{"compound": "Ba₂LiNaP₂", "space_group": "P-62m", "method": "PET-OMat-S (machine-learned potential)", "elastic constant C44 [GPa]": 25.60}
{"compound": "rock-salt YSe", "space_group": "Fm-3m", "method": "PBE", "elastic constant C44 [GPa]": 12.49}